ordered Cd₀.₈Zn₀.₂O in I4, No. 79 by MACE-MPA-0 (machine-learned potential) → lowest optical phonon at the zone centre (negative if imaginary) 102.9 cm⁻¹
In₂Mg₂S₃Te₂ in P3̄m1, No. 164 by r2SCAN+D3(BJ) → electron effective mass 0.32 electron masses
NbHfPb₂O₆ in R3m, No. 160 by HSE06 → formation energy -2.21 eV per atom
Ca₄GeTe₅ in I4/mmm, No. 139 by PBEsol → volume 30.2 Å³ per atom
Zn₃AgMg₂ in R3̄m, No. 166 by PET-OMat-S (machine-learned potential) → elastic constant C44 34.76 GPa, Poisson's ratio (Hill average) 0.278, longitudinal speed of sound in a polycrystal 4.513 km/s, transverse speed of sound in a polycrystal 2.501 km/s, elastic Debye temperature 320.7 K
Ce₂BaSe₃ in P3̄m1, No. 164 by PBEsol → magnetic moment 0.33 μB per atom
CoSc₃ in P6₃/mmc, No. 194, constrained to the Sc₃Sn lattice by PBEsol → magnetic moment 0.02 μB per atom
Ag₃Ru in P6̄m2, No. 187 by r2SCAN (remark: doubtful) → mean Fermi velocity 6.678 10⁵ m/s, largest spin moment on one atom 1.466 μB